Calculated properties

Q: What does ωB97M-V//ωB97X-D3(BJ) give for the gas-phase dissociative electron attachment e⁻ + NbCl4(NEtMe) → NbCl3(NEtMe)⁻ + Cl (remark: not checked against measurements)?
A: The thermochemical onset at 0 K is 1.17 eV.

Task: estimate the r2SCAN-D4//ωB97X-D3(BJ) result for the gas-phase ion-pair formation e⁻ + In(NH2)(NHtBu)2 → In(NH2)(NHtBu)⁻ + NHtBu⁺ (rearranged) + e⁻ (remark: not checked against measurements).
Answer: thermochemical onset at 0 K 5.73 eV

Q: What does PBE0-D3(BJ)//ωB97X-D3(BJ) give for the gas-phase dissociative ionization e⁻ + Hf(iPr)(NMe2)3 → Hf(iPr)(NMe2)2 + NMe2⁺ (rearranged) + 2 e⁻ (remark: not checked against measurements)?
A: The thermochemical onset at 0 K is 9.98 eV.

Q: What does ωB97M-V//ωB97X-D3(BJ) give for the gas-phase dissociative ionization e⁻ + As(iPr)3 → As(iPr)2 + iPr⁺ + 2 e⁻ (remark: not checked against measurements)?
A: The thermochemical onset at 0 K is 9.68 eV.

Task: estimate the CCSD(T)//ωB97X-D3(BJ) result for the gas-phase dissociative electron attachment e⁻ + Ti(NMe2)(OH)3 → Ti(OH)3 + NMe2⁻ (remark: not checked against measurements).
Answer: thermochemical onset at 0 K 2.71 eV

Q: What does PBE0-D3(BJ)//ωB97X-D3(BJ) give for the gas-phase ion-pair formation e⁻ + Sb(OH)(OiPr)2 → Sb(OiPr)2⁺ + OH⁻ + e⁻ (remark: not checked against measurements)?
A: The thermochemical onset at 0 K is 8.81 eV.

Task: estimate the PBE0-D3(BJ)//ωB97X-D3(BJ) result for the gas-phase dissociative ionization e⁻ + Se(NH2)(NEt2) → Se(NEt2)⁺ + NH2 + 2 e⁻ (remark: not checked against measurements).
Answer: thermochemical onset at 0 K 9.64 eV

Task: estimate the CCSD(T)//ωB97X-D3(BJ) result for the gas-phase dissociative electron attachment e⁻ + SiMe2(NHtBu) → SiMe(NHtBu) + CH3⁻ (remark: not checked against measurements).
Answer: thermochemical onset at 0 K 1.91 eV

Q: What does CCSD(T)//ωB97X-D3(BJ) give for the gas-phase dissociative electron attachment e⁻ + GaCl3(NCMe) → GaCl2(NCMe)⁻ (as loosely held pieces) + Cl (NCMe: acetonitrile) (remark: not checked against measurements)?
A: The thermochemical onset at 0 K is 1.45 eV.

Q: What does PBE0-D3(BJ)//ωB97X-D3(BJ) give for the gas-phase ion-pair formation e⁻ + CrO2(NEtMe)2 → CrO(NEtMe)2⁺ + O⁻ + e⁻ (remark: not checked against measurements; the double hybrid and the other functionals disagree)?
A: The thermochemical onset at 0 K is 10.25 eV.

Task: estimate the r2SCAN-D4//ωB97X-D3(BJ) result for the gas-phase dissociative electron attachment e⁻ + Nb(O)H(OiPr)2 → Nb(O)H(OiPr) + OiPr⁻ (remark: not checked against measurements).
Answer: thermochemical onset at 0 K 3.18 eV

Task: estimate the PBE0-D3(BJ)//ωB97X-D3(BJ) result for electron-impact dissociative ionization of gaseous Pt(OH)(Me-amd) to neutral Pt(OH) and a rearranged Me-amd⁺ cation, with 2 electrons leaving (Me-amd: N,N'-dimethylacetamidinato) (remark: not checked against measurements).
Answer: thermochemical onset at 0 K 12.04 eV

Task: estimate the ωB97M-V//ωB97X-D3(BJ) result for the gas-phase dissociative ionization e⁻ + HfCl(NMe2)3 → HfCl(NMe2)2 + NMe2⁺ (rearranged) + 2 e⁻ (remark: not checked against measurements).
Answer: thermochemical onset at 0 K 9.98 eV

Task: estimate the CCSD(T)//ωB97X-D3(BJ) result for the gas-phase dissociative ionization e⁻ + Ge(GeH3)Cl3 → Ge(GeH3)Cl2 + Cl⁺ + 2 e⁻ (remark: not checked against measurements).
Answer: thermochemical onset at 0 K 16.79 eV

Task: estimate the CCSD(T)//ωB97X-D3(BJ) result for the gas-phase dissociative electron attachment e⁻ + Ta(NtBu)(NH2) → Ta(NH2) + NtBu⁻ (remark: not checked against measurements; spin-contaminated).
Answer: thermochemical onset at 0 K 5.79 eV

Q: What does ωB97M-V//ωB97X-D3(BJ) give for the gas-phase dissociative ionization e⁻ + ScH(OiPr)2 → Sc(OiPr)2 + H⁺ + 2 e⁻ (remark: not checked against measurements)?
A: The thermochemical onset at 0 K is 16.58 eV.